First-principles data

Q: What does LDA give for Cl_S (4-fold site) in hexagonal V3S4 (space group P63/m) (12.5% Cl-doped)?
A: The density of states within about 0.4 eV of the Fermi energy is 0.517 states/eV per atom.

Task: estimate the r²SCAN-L result for orthorhombic Ti5In3 (space group Cmmm).
Answer: density of states within about 0.4 eV of the Fermi energy 1.215 states/eV per atom

Q: What does PBEsol give for monoclinic ordered Sr0.5Ca0.5AuGa (space group C2/m)?
A: The density of states within about 0.4 eV of the Fermi energy is 0.538 states/eV per atom.

Task: estimate the r2SCAN result for rhombohedral Sc2Ge3S3Te3 (space group R3m).
Answer: density of states within about 0.4 eV of the Fermi energy 0.240 states/eV per atom

Q: What does HSE06 give for V_Zn^0 (8-fold site) in monoclinic Sc3Pt2Zn9 (space group C2/m) (cell size N_atoms = 28)?
A: The density of states within about 0.4 eV of the Fermi energy is 0.424 states/eV per atom.

Task: estimate the r2SCAN result for Zr substituting for Ti in HfTiMn4 (space group F-43m) (1 in 4) (remark: doubtful).
Answer: density of states within about 0.4 eV of the Fermi energy 0.843 states/eV per atom, spin polarisation of the electronic states near the Fermi level 39.88 %, net spin magnetic moment per cell 18.08 μB and largest atomic spin magnetic moment 1.747 μB

Q: What does r²SCAN+SOC give for In substituting for Pt in Pt3Al (space group Pm-3m) (1 in 24)?
A: The density of states within about 0.4 eV of the Fermi energy is 0.466 states/eV per atom.

Task: estimate the PBEsol result for V substituting for Ti in Ti2Pt9In (space group P4/mmm) (1 in 4).
Answer: density of states within about 0.4 eV of the Fermi energy 0.539 states/eV per atom, spin polarisation of the electronic states near the Fermi level 19.77 % and largest atomic spin magnetic moment 0.812 μB

Q: What does HSE06 give for Sn_Si in orthorhombic MgScAu2Si2 (space group Amm2) (substituted fraction x = 1/8)?
A: The density of states within about 0.4 eV of the Fermi energy is 0.250 states/eV per atom.

Q: What does mBEEF give for a neutral In interstitial in Pt8In2P (space group P4/mmm) (33-atom cell)?
A: The density of states within about 0.4 eV of the Fermi energy is 0.333 states/eV per atom.

Task: estimate the HSE12s+SOC result for S_F (2-fold site) in monoclinic PdAgF4 (space group C2/c) (substituted fraction x = 1/16).
Answer: density of states within about 0.4 eV of the Fermi energy 0.229 states/eV per atom

Task: estimate the r2SCAN result for Mo substituting for V (next to 6 N) in Zr4V2C3N3 (space group P3m1) (1 in 6).
Answer: density of states within about 0.4 eV of the Fermi energy 0.338 states/eV per atom, spin polarisation of the electronic states near the Fermi level 25.40 %, net spin magnetic moment per cell 2.905 μB and largest atomic spin magnetic moment 1.712 μB

Q: What does r2SCAN give for a neutral Ag interstitial in PdAg8 (space group I4/mmm) (27-atom cell) (remark: doubtful)?
A: The density of states within about 0.4 eV of the Fermi energy is 0.213 states/eV per atom.

Q: What does MN12-L give for Hf_Sc in rhombohedral Sc2Pt3Al (space group R-3m) (25% Hf-doped)?
A: The density of states within about 0.4 eV of the Fermi energy is 0.549 states/eV per atom.

Task: estimate the HSE12s result for Mo_Al in MoSi2-type Au2Al (space group I4/mmm) (substituted fraction x = 1/9).
Answer: density of states within about 0.4 eV of the Fermi energy 0.228 states/eV per atom, spin polarisation of the electronic states near the Fermi level 8.27 % and largest atomic spin magnetic moment 1.936 μB

Q: What does HSE06 give for Ca2TiPt3Si4 (space group C222)?
A: The density of states within about 0.4 eV of the Fermi energy is 0.368 states/eV per atom.

Task: estimate the SOGGA11 result for La2Pd3ZnGe4 (space group C222).
Answer: density of states within about 0.4 eV of the Fermi energy 0.412 states/eV per atom

Q: What does rVV10 give for monoclinic Y2NiGe2 (space group C2/m)?
A: The density of states within about 0.4 eV of the Fermi energy is 0.656 states/eV per atom.

Task: estimate the r2SCAN result for Zn_Ge in trigonal NbGe2 (space group P3212) (substituted fraction x = 1/18).
Answer: density of states within about 0.4 eV of the Fermi energy 0.320 states/eV per atom

Q: What does mBEEF give for Ca_Sr in rhombohedral SrPt4Ga2Al (space group R-3m) (substituted fraction x = 1/4)?
A: The density of states within about 0.4 eV of the Fermi energy is 0.357 states/eV per atom.

Task: estimate the HSE06 result for monoclinic Ti4NbNi3Ge4 (space group Pm).
Answer: density of states within about 0.4 eV of the Fermi energy 0.458 states/eV per atom

Q: What does r2SCAN give for orthorhombic TaTi7Ru6Cu2 (space group Pmmm) (middle one of the dopant pairs)?
A: The density of states within about 0.4 eV of the Fermi energy is 0.515 states/eV per atom and the pair interaction energy (negative = attractive) is 0.004 eV.

Q: What does r²SCAN+rVV10+SOC give for Ta_Zr in tetragonal ZrTiSn (space group P4/nmm) (substituted fraction x = 1/8)?
A: The density of states within about 0.4 eV of the Fermi energy is 0.858 states/eV per atom.

Task: estimate the BLYP result for Ru substituting for Ag in Ag (space group Fm-3m) (1 in 27) (remark: doubtful).
Answer: density of states within about 0.4 eV of the Fermi energy 0.382 states/eV per atom

Q: What does rev-vdW-DF2 give for Ga_Rh^0 (6-fold site) in orthorhombic Rh5GaS8 (space group F222) (cell size N_atoms = 28)?
A: The density of states within about 0.4 eV of the Fermi energy is 0.443 states/eV per atom.

Q: What does PBEsol give for Li substituting for Pd in Ti6PdAu (space group Pm-3) (1 in 4)?
A: The density of states within about 0.4 eV of the Fermi energy is 1.226 states/eV per atom.

Q: What does HISS give for rock-salt InAs (remark: doubtful)?
A: The density of states within about 0.4 eV of the Fermi energy is 0.359 states/eV per atom.

Task: estimate the r2SCAN result for Sn2GeTe4 (space group P-1).
Answer: density of states within about 0.4 eV of the Fermi energy 0.367 states/eV per atom

Task: estimate the HISS result for monoclinic Pt11Al5 (space group P2/m).
Answer: density of states within about 0.4 eV of the Fermi energy 0.269 states/eV per atom

Task: estimate the HSE06 result for a neutral Au-on-Ag antisite (11-fold site) in Au4Ag7 (space group P-6m2) (33-atom cell).
Answer: density of states within about 0.4 eV of the Fermi energy 0.236 states/eV per atom

Task: estimate the LDA result for In_Cu in tetragonal Ag2CuAlSe4 (space group I-4) (substituted fraction x = 1/4).
Answer: density of states within about 0.4 eV of the Fermi energy 0.527 states/eV per atom

Q: What does r²SCAN+SOC give for V_Ba^0 in tetragonal BaPt2P2 (space group I4/mmm) (cell size N_atoms = 25)?
A: The density of states within about 0.4 eV of the Fermi energy is 0.305 states/eV per atom.